Computed values

[DFT-HSE06] RaPbSe2 (space group R-3m): formation enthalpy = -1.3 eV per atom
[DFT-r2SCAN] HfVSi2O7 (space group C2): formation enthalpy = -3.1 eV per atom
[DFT-PBEsol] zirconium titanium vanadium nitride ZrTi₂VN₄ (space group #160): formation enthalpy = -1.7 eV per atom
[OFR2] PdLaGe₂Si (space group #107): formation enthalpy = -0.7 eV per atom